Simulation summary

[DFT-LDA] BaY2Se3 in P-3m1, P-3m1 order (remark: doubtful: it includes the strain energy of another functional's geometry): E_form = -1.9 eV atom⁻¹
[WC] AuSbTe2 in Cmmm (remark: doubtful): average Fermi velocity = 8.818 10⁵ m/s